We ran HSE06 on P21/c-phase HfO2 doped with silicon (6.25% of cations) and containing uncompensated oxygen vacancies (1.56% of oxygen sites) (fully relaxed, single Hf30Si2O63 SQS) (remark: not checked against measurements) and found that its ⟨ε^S⟩, static relative permittivity is 17.2, its direction-averaged optical permittivity is 4.28, its lowest principal static dielectric constant at constant strain is 14.7, its intermediate principal static κ at fixed strain is 17.4 and its largest eigenvalue of the static dielectric tensor at fixed strain is 19.5.
When an In atom (bonded to 6 O; 3.22 Å from the defect) at interstitial H (charge -1; as H on metal; nearest metals Zn at 1.7 Å, In at 2.0 Å, Zn at 2.7 Å, In at 2.8 Å and In at 3.2 Å) in amorphous In-Zn oxide (In:Zn = 2:1) is calculated with HSE06 on r²SCAN geometries (remark: such values missed their lab check, which had only other elements; a learned potential made the glass; usually not the lowest form at this charge), the C_Q(¹¹⁵In) is -227 MHz.
We ran RPBE//rev-vdW-DF2 on Ni(CO)4(g) + 2 SiH2I2(g) → NiSi2(s) + 4 CO(g) + 2 H2(g) + 2 I2(g) (remark: this method missed its lab check, putting depositions too far uphill) and found that its reaction energy (electronic) is 4.29 eV, its reaction free energy at 200 °C with each gas at 1 bar is 1.15 eV, its reaction free energy at 300 °C with each gas at 1 bar is 0.55 eV and its reaction free energy at 400 °C with each gas at 1 bar is -0.04 eV.
We ran HSE06 on r²SCAN+rVV10 geometries on CaSnO3 adopting a defect-pyrochlore lattice (cell relaxed at zero pressure) (remark: not checked against measurements; the defect-pyrochlore cell's phonons weren't tested) and found that its energy with the perovskite phase taken as zero is 1397.5 meV per formula unit.
We ran r2SCAN on an O atom (bonded to 4 In; 1.88 Å from the defect) at an O vacancy holding one H (charge -1; as H on metal; the missing O was bonded to 4 In; nearest metals In at 1.7 Å, In at 1.9 Å, In at 2.2 Å, In at 3.1 Å and In at 3.7 Å) in amorphous phase of In-Ga-Zn-O with 10:1:1 cation stoichiometry (remark: such values missed their lab check; a learned potential made the glass; it may ionize in a larger cell; metals trap two of the electrons, and in HSE06 such forms are almost never as stable as charge +1) and found that its ¹⁷O QCC (C_Q) is 2.48 MHz and its quadrupolar asymmetry is 0.53.
When CH3N(C)CH2 on Co(0001) is calculated with optB88-vdW//rev-vdW-DF2 (remark: the same calculation in rev-vdW-DF2 missed its lab check), the ΔE_form with CH4, NH3 and H2 gases as the energy reference is 3.40 eV.
When the reaction [C5H9O2]* + Ru(tmm)(CO)3 → [C5H9O2]Ru(tmm)(CO)2* + CO (Ru(tmm)(CO)3 = tricarbonyl(trimethylenemethane)ruthenium) at a full inhibitor layer of pivalic acid (bound by tBuCOOH → C5H9O2* + ½ H2; 3.8 per nm²) on bare Ru(0001) (1.57 nm² cell, gas at 10 Pa) is calculated with transition-state theory on rev-vdW-DF2//r²SCAN+rVV10 (remark: not checked against measurements; from a constrained structure, not a true saddle; the final products' energy is unknown; with estimated vibrations), the log10 of net reaction events per site per second at 150 °C, disregarding competing reactions is -38.2, the log10 of net reaction events per site per second at 250 °C, disregarding competing reactions is -31.1 and the log10 of net reaction events per site per second at 350 °C, disregarding competing reactions is -26.3.
We ran r²SCAN+rVV10 on a surface O atom (bonded to Si, and to Hf of the adsorbate; 0.5 Å below the adsorbate-free surface's top heavy atom) beside the adsorbed product of the step O-H* + HfCl4 → O-HfCl3* + HCl on α-quartz SiO2(10-10) with 7.6 vicinal silanols per nm² (surface concentration Γ = 0.76 nm⁻²) (remark: the product may have lower forms) and found that its bond distance R(O–Si) is 1.60 angstrom and its r(O_surf–Hf_ads) is 1.94 angstrom.
When diffusion of interstitial Cl in CoAl (cobalt aluminide) (Pm-3m, no. 221) (highest-energy TS for 3D migration, Cl coordination: 2 Co + 3 Al) is calculated with r2SCAN (remark: run without spin, though r2SCAN would give the crystal moments), the d_min(Cl-Co) is 1.95 angstrom, the d_min(Cl-Al) is 2.04 angstrom, the distance from Cl to the nearest ideal Co lattice site is 1.48 angstrom and the jump length λ of the chlorine atom is 1.06 angstrom.
We ran PBE0-D3(BJ) on gaseous TeMe(NH2) and found that its central-atom-to-ligand Te-C distance is 2.129 angstrom, its central-atom-to-ligand Te-N distance is 2.029 angstrom, its intrinsic atomic orbital (IAO) charge of the central Te atom is 0.44 e and its Bader charge of the central Te atom is 0.64 e.
We ran PBEsol on Sc-substituted polar orthorhombic Hf0.5Zr0.5O2 with Sc on 6.25% of cation sites and 1.56% of the O sites vacant to compensate it ((001) thin film, in-plane biaxial strain 0%, one Hf15Zr15Sc2O63 quasirandom supercell, homogeneous ferroelectric switching along the Pbcm path in which O²⁻ penetrates the cation planes) (remark: not checked against measurements) and found that its energy barrier to polarisation reversal, ΔE_b is 152.5 meV per formula unit, its E_reversed − E_initial (dopants fixed in place) is 2.2 meV per formula unit and its spontaneous polarisation along c, taken as half the switched charge is 66.6 μC/cm².
We ran r²SCAN ΔSCF on r²SCAN+rVV10 geometries on a surface Mo atom (bonded to 10 Mo, and to F of the adsorbate; 0.1 Å above the adsorbate-free surface's top heavy atom) beside intact adsorbed HF on bare Mo(110) (coverage 0.89 per nm²) (remark: its lab check passed, but had no case like this; at best metastable, as a reacted form is lower) and found that its Mo 3d5/2 core-level binding energy (CLBE, Fermi-level reference, aligned to one measured peak) is 227.83 eV, its Mo 3d5/2 CLS relative to the substrate component is -0.07 eV, its initial-state Mo 3d5/2 chemical shift referenced to the substrate signal is 0.08 eV and its relaxation contribution to the Mo 3d5/2 chemical shift with respect to the substrate peak is -0.15 eV.
When an As dangling bond (backed by one As, one Ga and one In) near the interface of Al2O3 on As-terminated In0.5Ga0.5As(001) (1.4 Å into the In0.5Ga0.5As from interface 2, the lower As-terminated (001) face of In0.5Ga0.5As against Al2O3, total charge 0, reaction: among the atoms of As• + H2O, a step that breaks O-H and forms As-H) is calculated with HSE06 + transition-state theory with a kT/h prefactor (remark: one path at one site in one model; a more direct path may be much lower; not checked against measurements), the decadic logarithm of the ZPVE-corrected rate constant of the reverse reaction in s⁻¹ at 125 °C is 9.8 and the decadic logarithm of the ZPVE-corrected rate constant of the reverse reaction in s⁻¹ at 400 °C is 11.3.
We ran ωB97M-V/SMD//B3LYP-D4 on the aqueous cleavage of the Si-Si bond of SiH(OH)2-SiH3 (a cluster model of silicon) by water (3 further explicit waters, in pure water, an alternative to the lowest path found, associative path) (remark: this method missed its lab check) and found that its Gibbs energy of activation at 25 °C taken as the largest increase from the reactants or any preceding minimum is 98.2 kJ/mol.
We ran r2SCAN on a single Al impurity atom in amorphous BN with sp² bonding (averaged over cells with only the lowest-energy site of each counted) (remark: not checked against measurements; the glass is a bond-switching model; a charge between them is left out, as it didn't stay on the guest; inside a band) and found that its (3+/+) CTL above the VBM is -0.74 eV.
When an O atom (bonded to 1 In and 3 Zn; 3.39 Å from the defect) at an O vacancy holding one H (charge +1; as H on metal; the missing O was bonded to 2 In, 1 Ga and 1 Zn; nearest metals In at 2.0 Å, Zn at 2.1 Å, Ga at 2.2 Å, In at 2.8 Å and Zn at 3.2 Å) in InGaZnO4 in the amorphous state is calculated with HSE06 on r²SCAN geometries (remark: such values missed their lab check; a learned potential made the glass), the ¹⁷O QCC (C_Q) is 3.81 MHz.